DFT results

1. TiHf2SiO8 (space group Pm): MS2 (remark: doubtful: it includes the strain energy of another functional's geometry) ΔE_f -3.07 eV per atom